The reaction Hf(MeCp)2Me2 → Hf(MeCp)2Me* + Me* (Hf(MeCp)2Me2 = dimethylbis(methylcyclopentadienyl)hafnium) on bare TiSi2 (C54) (001) (A = 1.57 nm² per cell) was studied in RPBE//r2SCAN+rVV10 (remark: r2SCAN+rVV10 missed its lab check on barriers; its electronic state is in doubt; the saddle may be that of another motion; the slab has a lower form), where its transition-state energy (relative to the separated reactants) equals 1.17 eV. The reaction [C3H4F3S]* + Ru(EtCp)2 → EtCp* + [C3H4F3S]Ru(EtCp) (Ru(EtCp)2 = bis(ethylcyclopentadienyl)ruthenium) at a full inhibitor layer of CF3C2H4SH (bound by CF3C2H4SH → C3H4SF3* + ½ H2; 5.7 per nm²), less one molecule per cell, on clean ruthenium (0001) surface (A = 1.57 nm² per cell) was studied in rev-vdW-DF2//r2SCAN+rVV10 (remark: not checked against measurements; an inhibitor lifts off the surface, over an unknown barrier; includes a rearrangement of the surface; the reference layer relaxed to a lower form; the top may be a constrained point on the way into the layer), where its transition-state energy (relative to the separated reactants) equals 3.74 eV.